First-principles data

With ωB97M-V without VV10//ωB97X-D3(BJ), we obtain for gaseous CoH(chd) (name: (1,3-cyclohexadiene)hydridocobalt) (remark: not checked against measurements) a mean static electronic polarizability of 14.8 Å³.
Calculations on gaseous SbH2(SiMe3) (name: dihydrido(trimethylsilyl)antimony) with ωB97M-V without VV10//ωB97X-D3(BJ) (remark: not checked against measurements) yield a mean static electronic polarizability of 16.9 Å³.
With ωB97M-V without VV10//ωB97X-D3(BJ), we obtain for gaseous Te(tBu) (name: (tert-butyl)tellurium) (remark: not checked against measurements) a mean static electronic polarizability of 13.9 Å³.
With ωB97M-V without VV10//ωB97X-D3(BJ), we obtain for gaseous AlCl(OH) (name: chloro(hydroxo)aluminium) (remark: not checked against measurements) a mean static electronic polarizability of 7.81 Å³.
Calculations on gaseous GaMe2(StBu) (name: (tert-butanethiolato)dimethylgallium) with ωB97M-V without VV10//ωB97X-D3(BJ) (remark: not checked against measurements) yield a mean static electronic polarizability of 19.1 Å³.
Calculations on gaseous ZrEt (name: ethylzirconium) with ωB97M-V without VV10//ωB97X-D3(BJ) (remark: not checked against measurements; a ground state's spin is unsure) yield a mean static electronic polarizability of 20.9 Å³.
With ωB97M-V without VV10//ωB97X-D3(BJ), we obtain for gaseous Si2H3 (name: disilenyl radical) (remark: not checked against measurements) a mean static electronic polarizability of 11.1 Å³.
With ωB97M-V without VV10//ωB97X-D3(BJ), we obtain for gaseous In(O)H (name: hydridooxoindium) (remark: not checked against measurements) a mean static electronic polarizability of 5.91 Å³.
Calculations on gaseous MoOI2 (name: diiodooxomolybdenum) with ωB97M-V without VV10//ωB97X-D3(BJ) (remark: not checked against measurements) yield a mean static electronic polarizability of 17.1 Å³.
Calculations on gaseous SeBr2 (name: selenium dibromide) with ωB97M-V without VV10//ωB97X-D3(BJ) (remark: not checked against measurements) yield a mean static electronic polarizability of 11.0 Å³.
With ωB97M-V without VV10//ωB97X-D3(BJ), we obtain for gaseous NiBr(NH2) (name: amidobromonickel) (remark: not checked against measurements) a mean static electronic polarizability of 9.62 Å³.
With ωB97M-V without VV10//ωB97X-D3(BJ), we obtain for gaseous VCl3(SMe) (name: trichloro(methanethiolato)vanadium) (remark: not checked against measurements) a mean static electronic polarizability of 17.4 Å³.